Computed values

[ωB97M-V/SMD//B3LYP-D4] aqueous cleavage of the Ge-Si bond of Ge(OH)-Si at a corner of a ten-atom cage cut from silicon and capped with H, as on a (111) face, with Si elsewhere (a cluster model of SiGe) by OH⁻, plus 3 explicit H2O, etchant conc. 1 M, proceeding associatively (remark: this method missed its lab check; no saddle was found, so a constrained structure stands in for it): G(TS2) − G(separated reactants) for the Ge–Si bond-breaking step at 25 °C = 71.7 kJ/mol
[harmonic transition-state theory on optB88-vdW//rev-vdW-DF2] CH3CH* + O* -> CH3C* + OH* on Ir (100) (remark: the same calculation in rev-vdW-DF2 missed its lab check on barriers): log10(k_rev/s⁻¹) at 300 °C, per site at unit coverages = 3.1
[r2SCAN with HSE06 band edges] LiNbO3-type LiTaO3, Fe_Li defect, best-case growth conditions for incorporation, μ_Fe = 0 eV and μ_Li = -2.4 eV with the elemental standard states as zero (remark: not checked against measurements): formation energy with the Fermi level at midgap = -1.23 eV
[PBEsol on r2SCAN geometries] NbAl3 (space group I4/mmm), Si_Nb defect (remark: not checked against measurements): defect formation energy of dissolved Si, chemical potentials fixed by bulk Si and bulk Nb = 3.75 eV
[rev-vdW-DF2] reaction MoO2Br2(g) + 9/2 N2H4(g) → MoN(s) + Br2(g) + 7 H2(g) + 4 N2(g) + 2 H2O(g) (remark: this method missed its lab check, putting depositions too far uphill): reaction energy (electronic) = -0.58 eV, ΔG at 200 °C with each gas at 1 bar = -7.38 eV, ΔG at 300 °C with each gas at 1 bar = -8.42 eV, ΔG at 400 °C with each gas at 1 bar = -9.49 eV
[r2SCAN ΔSCF on HSE06 geometries] HfO2/SiO2 gate stack on Si(110), O atom (bonded to 2 Hf at 1.89 to 2.06 Å with an angle of 132°; 3.4 Å from the defect's centre; 3.2 Å into the amorphous HfO2 from the SiO2/HfO2 interface nearest the channel's lower face) at interstitial H (charge -1; 3.7 Å into the amorphous HfO2 from the SiO2/HfO2 interface nearest the channel's lower face) in a stack (remark: atoms' shifts narrowly missed their lab check; one small model of the interface; includes a wider rearrangement of the stack; includes this model's interface dipole): O 1s binding energy shift with respect to the average peak position within the amorphous SiO2 on top of the channel without the defect = -2.81 eV
[RPBE] Bi migration in bulk fcc Rh (remark: the same calculation in r2SCAN missed its lab check): energy of substitutional Bi relative to the lowest-energy Bi configuration there = 0.00 eV, relative energy of the substitutional Bi–vacancy pair on Rh sites, referenced to the most stable Bi state there = 1.11 eV
[PBEsol ΔSCF on r2SCAN geometries] wurtzite AlN (space group P63mc), Ca on Al's site next to a vacancy of N, charge +2, atom: Al with 4 N at 1.83 to 2.12 Å and 3 Al at 2.60 to 2.61 Å, 2.7 Å from the defect (remark: such values missed their lab check, which had only other elements): Al 2p core-level shift relative to the perfect crystal = 1.32 eV
[DFT (LDA)] wurtzite Al0.67Sc0.33N with Zn on 8.33% of the cation sites and Hf on 8.33% of the cation sites, stress-free, one quasi-random Al24Sc16Hf4Zn4N48 cell, lowest unconstrained path found for polarization reversal in 48 formula units (remark: not checked against measurements): energy barrier for polarization reversal = 9.5 meV per formula unit
[r2SCAN+rVV10] MeOH adsorbed on bare GaSb(110), coverage 0.63 per nm², intact: E_def,surf = 0.11 eV, adsorbate distortion energy = 0.02 eV, interaction term of the adsorption energy, with adsorbate and surface in their deformed geometries = -1.04 eV, nonlocal vdW term of the adsorption energy = -0.17 eV, ΔZPE_ads = 0.05 eV, top harmonic vibrational wavenumber of the adsorbate = 3503 cm^-1
[DD-PBE0] interstitial O in amorphous InGaZnO4 of low density (5.24 g/cm³), at a site where it rests at charge 0 as a peroxide ion, with O bonded to Zn at 1.96 Å, Zn at 2.10 Å, In at 2.23 Å, and O bonded to Zn at 2.01 Å, In at 2.32 Å (remark: a learned potential made the glass; not checked against measurements, and a related check on crystals missed; a single hole may be bound too weakly; one site in one model; a lower form exists): transition level ε(1−/2−) measured down from the CBM = 1.93 eV, transition level ε(1−/2−) measured from the VBM = 1.97 eV
[DFT-HSE06] monoclinic Ga2O3, Be_Ga-C_O associate, charge 0, spin 1/2, on the Ga site with 4 O at a mean 1.84 Å and the O site with 3 Ga at a mean 1.87 Å, about C1 symmetry, nucleus: Be with 3 O at 1.61 to 1.67 Å, part of the defect, 2.35 Å from the atom with the most spin (remark: this charge is never the stable one): smallest-magnitude principal ⁹Be hyperfine value = -1.19 MHz, principal ⁹Be hyperfine coupling of middle magnitude = -1.24 MHz, largest-magnitude principal ⁹Be hyperfine value = -6.30 MHz
[r2SCAN with HSE06 band edges] normal spinel MgAl2O4, Er_Al defect: single stable charge state of the dopant = 0.00 e
[HISS] dangling bond on a Ga atom bonded to three N, with H added, near the interface of Al2SiO5 on GaN(0001), at a depth of 0.8 Å in GaN, measured from interface 1 between its Ga face (0001) and Al2SiO5 (remark: one site in one model; a lower structure may be missing; not checked against measurements): ΔE_rxn for passivation at E_F = (E_C + E_V)/2 of GaN (molecular H2 reservoir, negative = exothermic) = 0.40 eV
[r2SCAN ΔSCF on r2SCAN+rVV10 geometries] bare β-Si3N4 (0001) surface, C atom (in C2H5Ga; bonded to 3 H and C) of reacted GaEt3 (split into C2H5Ga (on N) and 2 × C2H5 (on Si)), coverage = 0.67/nm2 (remark: its lab check passed, but had no case like this; the surface is metastable, as it has a lower form; other products may be lower): C 1s core-level binding energy (CLBE, from the surface's pre-adsorption vacuum level, aligned to one measured peak) = 291.26 eV
[HSE06 on r2SCAN+rVV10 geometries] B1-phase AlN with Mg occupying 25% and Zr occupying 25% of cation sites, no applied stress, one SQS realization with cell contents Al24Mg12Zr12N48 (remark: the same calculation in r2SCAN+rVV10 missed its lab check): total energy relative to the wurtzite structure = 127.5 meV per formula unit
[r2SCAN+rVV10] short-circuited CoAl(110)/wurtzite ZnO(0001)/CoAl(110) capacitor, 8 cation planes thick, CsCl-type CoAl strained to fit the film, single domain, at the interface that the polarization points away from (remark: not checked against measurements; an interface reacted): distance between the film's outermost cation plane and the first electrode plane = 2.37 Å, first-layer buckling of the electrode = 0.50 Å, electrode Bader charge (half nearest the interface) = 8.06 e/nm², average atoms-in-molecules (AIM) charge q(O) of the film's outermost oxygen = -1.39 e, height of the film's outermost O atom relative to its last cation plane = 1.20 Å
[PBEsol on HSE06 geometries] HfZrO4 (space group Pc), Ga on Hf's site next to Ti on Hf's site, polar orthorhombic phase, Hf and Zr in alternate (001) planes, charge 0, spin 1/2, about C1 symmetry, nucleus: O with 2 Hf at 2.06 to 2.13 Å and 1 Zr at 2.17 Å, 4.77 Å from the atom with the most spin (remark: a lower, rearranged state exists): isotropic part of the ¹⁷O hyperfine tensor = -4.74 MHz, electron–nuclear dipolar coupling constant T for ¹⁷O (A∥ = A_iso + 2T) = -8.36 MHz, ¹⁷O nuclear quadrupole coupling e²Qq/h = 0.68 MHz, integrated spin magnetization in the atom's Voronoi volume = 0.052 electrons
[DFT-PBEsol] CoFe (space group Pm-3m), stretched along [111], otherwise unconstrained (remark: past the first instability in PBEsol): shortest Co–Fe bond length at peak stress among bonds present in the unstrained crystal = 2.39 Å, length of the longest original Co–Fe bond at the stress maximum = 3.09 Å, d_min(Co–Co) at peak stress (neighbor pairs of the unstrained lattice) = 2.99 Å, longest Co–Co bond length at peak stress (bonds as defined in the unstrained crystal) = 2.99 Å, d_min(Fe–Fe) at peak stress (neighbor pairs of the unstrained lattice) = 2.99 Å, longest Fe–Fe bond length at peak stress (bonds as defined in the unstrained crystal) = 2.99 Å
[r2SCAN+rVV10] otherwise unpassivated Si(001)-(2×1), reaction CH3* + H* → CH4(g) (recombinative desorption) at facing atoms of two dimer rows (Ge-CH3 and Ge-H), 2.36 nm² simulation cell (remark: this method missed its lab check on barriers; a bare dimer is flat rather than buckled in some state; a state with two lone dangling bonds may have a lower, spin-polarized form; its electronic state is in doubt): reverse activation barrier measured from the adsorbed final state = 1.07 eV
[HSE06 (relaxed in HSE06) + transition-state theory with r2SCAN prefactors] interstitial hydrogen in amorphous indium gallium zinc oxide (In:Ga:Zn = 10:1:1), mean value over samples (remark: a learned potential made the glass; the activation energy is too high, to judge by measurements): log10 of the defect diffusion coefficient in cm²/s at 100 °C, with the Fermi level at the CBM and trapping at charge -1 = -19.3, log10 of the defect diffusion coefficient in cm²/s at 200 °C, with the Fermi level at the CBM and trapping at charge -1 = -15.5, log10 of the defect diffusion coefficient in cm²/s at 300 °C, with the Fermi level at the CBM and trapping at charge -1 = -13.0
[RPBE on r2SCAN geometries] MoP (space group P-6m2), vacancy-mediated tantalum diffusion, substitutional on the Mo site, paired with a Mo vacancy, chemical potentials limited by the elemental phases or spontaneous vacancy formation, competing compounds neglected (remark: the same calculation in r2SCAN missed its lab check; a structure wasn't relaxed in its final electronic state; diffusion in real samples may be far faster): Q with thermal equilibrium vacancies (Mo-rich limit) = 5.94 eV, Q with thermal equilibrium vacancies (P-rich limit) = 4.69 eV
[r2SCAN on HSE06 geometries] GaN, Pt_Ga defect, charge +2, spin 1/2, about Cs symmetry, nucleus: N with 1 Pt at 1.96 Å and 3 Ga at 2.01 to 2.03 Å, 1.96 Å from the atom with the most spin (remark: in a test radical the isotropic part was over 25% off the all-electron value): isotropic hyperfine parameter A_iso of ¹⁴N = 4.74 MHz, axial part b of the ¹⁴N hyperfine interaction (A∥ = a_iso + 2b) = 3.61 MHz
[B3LYP-D4/C-PCM] TS2 (InF2(H2O)-OIn(OH)2(H2O) + HCl, In–O cleavage, In2O3 cluster model, aq.), 3 further explicit waters, etchant at 1 mol/L, its parts already together, a path on which the metal first binds the new group; at this point: In-O breaks: magnitude of the imaginary vibrational frequency = 68 cm^-1